A neutral vacancy on the Co sublattice in ordered MnFeCoGa0.5Al0.5 (P-4m2) (periodic cell with 32 atoms) was studied in DFT (PBEsol) (remark: doubtful), where its density of states within about 0.4 eV of the Fermi level equals 0.849 states/eV per atom, its spin polarisation near the Fermi level equals 69.58 %, its net spin moment of the cell equals 21.1 μB and its largest spin moment on one atom equals 2.561 μB.
The (11-20) face of MgBiO3 (R-3) (8.4 Å thick film) was studied in HSE06 hybrid DFT, where its mean distance to the nearest neighbour equals 2.009 Å, its distance between the film's outermost nuclei equals 7.187 Å and its shortest distance between two atoms equals 1.922 Å.
The (100) face of SrS3 (P-42_1m) (10.0 Å thick film) was studied in DFT (PBEsol), where its ionization potential equals 5.21 eV.
A neutral Pt antisite on the Ga site (site 2 of 3) in Sr2Rh3PtGa4 (P-4m2) (30-atom supercell, elemental reference states) was studied in DFT (PBEsol), where its defect formation energy equals 0.94 eV.
The (100) face of KAg2PSe4 (I-42m) (6.8 Å thick film) was studied in r2SCAN+rVV10, where its ionization potential equals 4.98 eV.
Within DFT (PBEsol), Ag3Cu (R-3m) (remark: without LO-TO splitting) is found to have a top optical phonon of 212 cm⁻¹.
Hf2ScPt2Ag3 (Amm2) was studied in r2SCAN-L, where its density of states within about 0.4 eV of the Fermi level equals 0.532 states/eV per atom and its energy of mixing from Sc3Pt2Ag3 and Hf3Pt2Ag3 in the P-62m structure equals -6.446 meV/atom.
A neutral Se vacancy (site 4 of 4) in SnPt2S2Se4 (P3m1) (36-atom cell, from the pure elements) was studied in HSE06+D3(BJ) (remark: doubtful: it includes the strain energy of another functional's geometry), where its defect formation energy equals 2.50 eV.
Within MACE-MPA-0 (machine-learned potential), a neutral Al antisite on the Ti site in TiRhCuAl (F-43m) (32-atom supercell, elemental reference states) is found to have a defect formation energy of 0.15 eV.
Within r2SCAN meta-GGA, the (100) face of double perovskite Sr2CuWO6 (10.7 Å thick film) is found to have an ionization potential of 5.46 eV.
ScPd5Ag2 (I4/mmm) was studied in r2SCAN meta-GGA, where its lattice constant a equals 4.027 Å, its lattice constant c equals 15.67 Å, its density equals 10.36 g/cm³, its mean distance to the nearest neighbour equals 2.794 Å and its shortest distance between two atoms equals 2.781 Å.
Within HSE12, YURh4B4C2 (Cmmm) is found to have a computed band gap of 0.00 eV.
Within PET-OMAD-S (machine-learned potential), ordered AgAl0.25Ga0.75S2 (C2) is found to have a bulk modulus of 69 GPa.
Within DFT (PBEsol), the (110) surface of Pt3AuZn2 (P4/mmm) (6.0 Å film) (remark: doubtful) is found to have a density of states within about 0.2 eV of the Fermi level of 0.384 states/eV per atom.
Within HSEsol, the (101) face of Y3ScAg2 (P4/mmm) (13.6 Å thick film) (remark: doubtful: it includes the strain energy of another functional's geometry) is found to have a surface energy of 1.22 J/m².
The (311) face of Ni3Si (Pm-3m) (5.2 Å thick film) was studied in DFT-LDA (remark: doubtful: it includes the strain energy of another functional's geometry), where its surface energy equals 2.88 J/m².
Ru2Ni6InSi15 (Cm) was studied in vdW-DF-cx, where its density of states within about 0.4 eV of the Fermi level equals 0.264 states/eV per atom.
The (11-20) surface of ThCd2 (P6/mmm) (7.5 Å film) was studied in HISS (remark: doubtful: it includes the strain energy of another functional's geometry), where its surface energy equals 1.08 J/m².
The (11-20) face of TaCrB4 (P6/mmm) (7.6 Å thick film) was studied in DFT (PBEsol), where its mean distance to the nearest neighbour equals 1.928 Å, its distance between the film's outermost nuclei equals 6.095 Å and its shortest distance between two atoms equals 1.728 Å.
Within SOGGA11, a Pd substitutional on Ir in ScIr2In (P4/mmm) (1/16 substitution) is found to have a density of states within about 0.4 eV of the Fermi level of 0.254 states/eV per atom.
The (100) face of Nb4Ru5Ni (C2/m) (13.4 Å thick film) was studied in DFT (PBEsol), where its density of states within about 0.2 eV of the Fermi level equals 0.771 states/eV per atom.
A neutral Au antisite on the Ag site in AuAgCuIn3 (C2/m) (36-atom supercell, elemental reference states) was studied in BEEF-vdW (remark: doubtful: it includes the strain energy of another functional's geometry), where its defect formation energy equals -0.29 eV.
Within r2SCAN meta-GGA, the (101) face of Ca4InSb (P4/mmm) (4.3 Å thick film) is found to have a surface energy of 0.48 J/m².
A neutral Se antisite on the S site (next to 1 Mg and 3 Zn) in ordered Mg0.25Zn0.75S0.5Se0.5 (R3m) (periodic cell with 32 atoms) was studied in PBE0, where its computed widest gap near the Fermi level equals 3.385 eV and its computed gap between filled and empty levels equals 3.385 eV.